| Compound | Symmetry | System | Functional | Remark | Result |
|---|---|---|---|---|---|
| Ca2 Cu1 N2 | #139 | neutral Cu-on-Ca antisite defect, supercell size: 25 atoms | r²SCAN | - | average displacement of first-nearest-neighbor atoms away from the defect site -0.214 Å; largest displacement magnitude among host-lattice atoms 0.305 Å |
| LaPdZn11 | P-1 | In substituting for Zn (next to 1 Pd and 9 Zn), 1 in 22 | PBEsol | - | lattice parameter along the a axis 5.095 Å; b lattice parameter 6.840 Å; unit-cell edge length c 6.860 Å; average nearest-neighbor distance at the 10-coordinate dopant site 2.823 Å; volume change per atom 2.269 % |
| Sr3AlO | Pm-3m | - | r²SCAN | - | atomic volume 27.7 Å³ per atom |
| Hg1 Mg2 S4 Zn1 | #156 | neutral F interstitial, supercell size: 32 atoms | r²SCAN | doubtful: the moment doesn't fit the electron count, so bands are partly filled on this k-mesh | total spin magnetic moment of the cell 0.556 μ_B; largest atomic spin magnetic moment 0.089 μ_B |
| Ga2 Gd1 | #191 | (11-20) facet, film 4.2 angstroms in thickness | MACE-MPA-0 (machine-learned potential) | - | surface energy per unit area 1.10 J m⁻² |
| Ba6 Ir1 O2 | #12 | Sr replacing Ba (next to 3 O), 1/18 substitution | PET-OMat-S (machine-learned potential) | - | substitutional energy -0.10 eV |
| S4 Se2 Sn3 | - | neutral missing Se atom in a sheet, supercell size: 36 atoms | PBEsol | doubtful | E_vac − E_F 4.88 eV |
| Hf5 Si3 | #193 | Sn replacing Si, 1/18 substitution | r²SCAN | - | lattice parameter along the a axis 7.890 Å; unit-cell edge length c 5.496 Å; average nearest-neighbor distance at the 11-coordinate dopant site 2.960 Å; volume change per atom 1.084 % |
| Be1 Cd1 S4 Zn2 | #8 | - | r²SCAN | - | ΔE_f -0.94 eV per atom |
| Ga1 N3 Zr4 | #194 | neutral missing Zr atom (3-fold site), 48 atoms per supercell, pure elements as reference | r²SCAN+rVV10 | doubtful: it includes the strain energy of another functional's geometry | formation energy E_f 3.74 eV |
| Br4 Cl2 Hf1 In2 | #12 | (001) facet, film 17.9 angstroms in thickness | HSE06 | - | average distance from each atom to its closest neighbor 2.715 Å; slab thickness between the outermost nuclei 16.14 Å; shortest interatomic distance d_min 2.391 Å |
| Ge1 La1 P1 Pd1 | #129 | - | HSE12s | - | density of states within about 0.2 eV of the Fermi energy 0.382 states/eV per atom |
| In3 Pd1 Sc4 | #123 | - | HSE06 | - | density of states within about 0.2 eV of the Fermi energy 0.481 states/eV per atom |
| TaCu2Al | P4mm | neutral Al vacancy, 32-atom cell | HSE06 | - | density of states within about 0.4 eV of the Fermi energy 0.357 states/eV per atom |
| NbRhPt3 | Cmcm | (001) surface, 3.9 Å film | r²SCAN+SOC | doubtful: it includes the strain energy of another functional's geometry | surface energy per unit area 2.40 J m⁻² |
| Cs2SCl4Br2 | I4/mmm | - | HSE03 | - | calculated direct band gap 2.825 eV |
| HfNbAu | P4/nmm | (100) surface, 3.4 Å film | r²SCAN | - | density of states within about 0.2 eV of the Fermi energy 0.866 states/eV per atom |
| Co8 Ir1 Rh5 | #5 | - | HSE06 | - | net magnetization 1.60 μB per atom |
| Fe4 Mn1 O8 Zn1 | #216 | neutral H interstitial, 28 atoms per supercell, pure elements as reference | HSE06 | doubtful: it includes the strain energy of another functional's geometry | formation energy E_f 1.10 eV |
| wurtzite ZnSe | #186 | Ge replacing Zn, 1/18 substitution | PET-OMat-S (machine-learned potential) | - | substitutional energy 1.78 eV |
| As2 Hg3 S3 Se10 Zn12 | #8 | middle dopant–dopant configuration | HSE06 | doubtful: the moment doesn't fit the electron count, so bands are partly filled on this k-mesh | calculated maximum gap around the Fermi energy 1.130 eV; calculated gap between the highest occupied and lowest unoccupied levels 0.000 eV; total spin magnetic moment of the cell 1 μ_B; largest atomic spin magnetic moment 0.169 μ_B |
| In1 Pt2 Sc3 | #123 | (101) facet, film 9.4 angstroms in thickness | PBEsol | - | E_vac − E_F 3.91 eV |
| Al4 As1 N2 P1 | #156 | Si replacing As, 1/4 substitution | r²SCAN+SOC | - | substitutional energy 1.53 eV |
| Ga2 P1 Sb1 | #12 | - | r²SCAN | - | density of states within about 0.4 eV of the Fermi energy 0.379 states/eV per atom |
| Co1 Cu1 Ti6 | #139 | (100) facet, film 6.3 angstroms in thickness | N12 | doubtful: it includes the strain energy of another functional's geometry | surface energy per unit area 2.05 J m⁻² |
| Ga1 Ge2 Ni8 Si1 Sr4 | #6 | - | BEEF-vdW | doubtful: it includes the strain energy of another functional's geometry | energy relative to the composition-weighted average of Sr2Ni4GaGe and Sr2Ni4SiGe in their P21/m forms -0.289 meV atom⁻¹ |
| Hf2 S1 Te3 | #6 | As replacing Te (site 2 of 3), 1/12 substitution | HSE03 | - | density of states within about 0.4 eV of the Fermi energy 0.179 states/eV per atom |
| Ba2HgAsBi | Cc | neutral As vacancy, 30-atom cell, from the pure elements | TM | doubtful: it includes the strain energy of another functional's geometry | formation energy E_f 1.56 eV |
| Ni2 Pd1 Zn3 | #123 | (110) facet, film 7.8 angstroms in thickness | PBEsol | - | calculated VBM–CBM gap 0.00 eV |
| C1 Hf1 N1 Nb1 | #156 | (11-20) facet, film 4.7 angstroms in thickness | LDA | - | density of states within about 0.2 eV of the Fermi energy 0.735 states/eV per atom |
| HfZr2TiSi8 | Amm2 | - | rMS-RPBEl | - | density of states within about 0.4 eV of the Fermi energy 0.265 states/eV per atom |
| S2 Se8 Sn4 Zr1 | #156 | neutral missing Se atom (site 1 of 8), 45 atoms per supercell, pure elements as reference | rVV10 | - | formation energy E_f 0.91 eV |